Calculated properties

According to r2SCAN+U, MgNiTiO(PO4)2 [Pnma] has a ΔE<sub>f</sub> of -2.63 eV/atom.

At the r2SCAN level, LaCuAuIn [F-43m] shows a density of states at the Fermi energy of 0.37 per eV per atom.

According to r2SCAN, RhGe [Pnma] has a R at λ = 450 nm of 48 %, a R at λ = 550 nm of 51 %, a R at λ = 633 nm of 49 % and a R at λ = 650 nm of 49 %.

According to r2SCAN, BiSnPd<sub>2</sub>Sr [P4/nmm] has a ρ × λ (worst axis) of 21.0 ×10⁻¹⁶ Ω m².